Computed values

[HSE06] Cs2HgI4 in P21/m: high-frequency dielectric constant = 3.49, optical refractive index = 1.87, refractive index anisotropy (Δn) = 0.058, reflectance in the transparent region below the gap = 0.092, electronic polarizability = 35.8 Å³ per formula unit
[HSE06] K5Na(S2O6)2Cl2 in P4/mnc: high-frequency dielectric constant = 2.30, optical refractive index = 1.52, refractive index anisotropy (Δn) = 0.016, reflectance in the transparent region below the gap = 0.042, electronic polarizability = 30.2 Å³ per formula unit
[r2SCAN] monoclinic SrNb2O6: high-frequency dielectric constant = 4.72, ionic dielectric constant ε_ion = 27.3, optical refractive index = 2.17, refractive index anisotropy (Δn) = 0.178, reflectance in the transparent region below the gap = 0.136, electronic polarizability = 15.8 Å³ per formula unit
[r2SCAN] Ba4PtO6 in R-3c: high-frequency dielectric constant = 4.55, ionic dielectric constant ε_ion = 13.2, optical refractive index = 2.13, refractive index anisotropy (Δn) = 0.052, reflectance in the transparent region below the gap = 0.131, electronic polarizability = 24.9 Å³ per formula unit
[r2SCAN] MgTiF6 in Fm-3m (remark: has imaginary modes): high-frequency dielectric constant = 2.14, optical refractive index = 1.46, refractive index anisotropy (Δn) = 0.000, reflectance in the transparent region below the gap = 0.035, electronic polarizability = 7.46 Å³ per formula unit, frequency of the highest polar LO mode = 738 cm⁻¹
[HSE06] SrSnTeO6 in P312: high-frequency dielectric constant = 3.13, optical refractive index = 1.77, refractive index anisotropy (Δn) = 0.158, reflectance in the transparent region below the gap = 0.077, electronic polarizability = 13.0 Å³ per formula unit
[HSE06] CuCo(PO4)2 in P21/m: high-frequency dielectric constant = 4.53, optical refractive index = 2.13, refractive index anisotropy (Δn) = 0.671, reflectance in the transparent region below the gap = 0.130, electronic polarizability = 18.4 Å³ per formula unit
[HSE06] Y2HfO5 in Cmcm: high-frequency dielectric constant = 3.37, optical refractive index = 1.84, refractive index anisotropy (Δn) = 0.041, reflectance in the transparent region below the gap = 0.087, electronic polarizability = 13.1 Å³ per formula unit